ordered Ge1.5Sn1.5N4 in Pm by MACE-MPA-0 (machine-learned potential) → heat of formation 0.1 eV/atom
CoNiSi4 in P4/nmm by PBEsol → heat of formation -0.5 eV/atom
NbMo2 in P-3m1 by WC (remark: doubtful: it includes the strain energy of another functional's geometry) → heat of formation -0.1 eV/atom
Li2CdGeO4 in Pmn21 by LDA → heat of formation -2.0 eV/atom
TiCoNiSi6 in P3m1 by LDA → heat of formation -0.4 eV/atom
SnGe in C2/m by PW91 (remark: doubtful: it includes the strain energy of another functional's geometry) → heat of formation 0.2 eV/atom
Li2HCl in R-3m by PBEsol → heat of formation -1.1 eV/atom
CrGe2Se3 in Immm by LDA → heat of formation -0.2 eV/atom
W3Al2MoN6 in Cm by AM05 (remark: doubtful: it includes the strain energy of another functional's geometry) → heat of formation -0.7 eV/atom
lanthanum lutetium oxide (LaLuO3) in P3m1 by PBE → heat of formation -3.5 eV/atom
La3ScGe3 in P-6m2 by PET-OMAD-S (machine-learned potential) (remark: doubtful: it relaxed to a cell whose proportions differ from the given one's by over 8%) → heat of formation -0.7 eV/atom
Sn2GeSe6 in C2/m by PBE+D3 (remark: doubtful: it includes the strain energy of another functional's geometry) → heat of formation -0.2 eV/atom
Y4ClF3, sheet by PBEsol (remark: doubtful: it includes the strain energy of another functional's geometry) → heat of formation -2.2 eV/atom
beta-lithium sulfate by SevenNet-0 (machine-learned potential) → heat of formation -1.9 eV/atom; vs experimental value: formation enthalpy -1434.4 kJ/mol, or -2.1238 eV/atom (298 K)
ordered Sn0.5Si0.5O2 in Pmn21 by PBEsol (remark: doubtful: it includes the strain energy of another functional's geometry) → heat of formation -2.0 eV/atom
C49-titanium disilicide by LDA → heat of formation -0.7 eV/atom; vs experimental value: TiSi2 (orthorhombic, Fddd): formation enthalpy -42.9 kcal/mol
InB2Al3P6 in Cm by PET-OMat-S (machine-learned potential) → heat of formation -0.3 eV/atom
BaSrHfTiO6 in Pmm2 by PBE → heat of formation -3.2 eV/atom
ThCr2Si2-type BaRh2As2 by r²SCAN → heat of formation -0.9 eV/atom
CdHgSeTe in R3m by SevenNet-0 (machine-learned potential) → heat of formation -0.4 eV/atom
InSbSe3 in R3m by PET-MAD-S 1.6+D3(BJ) (machine-learned potential) → heat of formation -0.5 eV/atom
Hf2SnSiO8 in I-4m2 by PBE → heat of formation -2.7 eV/atom
Co2NiSi6 in I4/mmm by PET-OMat-S (machine-learned potential) → heat of formation -0.4 eV/atom
MoReS2Se2 in Cm by PBE+D3(BJ) → heat of formation -0.6 eV/atom
Fe2AlGaF10 in C2/m by PBE → heat of formation -2.6 eV/atom
Sn2HfGeN4 in Cm by PBEsol (remark: doubtful) → heat of formation -0.5 eV/atom
SiAl2 in P-3m1 by PW91 → heat of formation 0.2 eV/atom
cubic Laves phase ZrZn2 by PET-OMat-S (machine-learned potential) → heat of formation -0.3 eV/atom; vs experimental value: formation enthalpy -148 kJ/mol, or -0.512 eV/atom (298 K)
CdCl2 in R-3m by PBEsol+D3 → heat of formation -1.3 eV/atom; vs experimental value: formation enthalpy -389 kJ/mol (C19, 298 K)
RbKS3 in Cmc21 by PBEsol → heat of formation -0.8 eV/atom
ordered MnSi0.5Ge0.5 in P21 by r²SCAN (remark: doubtful: it includes the strain energy of another functional's geometry) → heat of formation -0.2 eV/atom
KRbZrF6 in P-3m1 by vdW-DF → heat of formation -3.7 eV/atom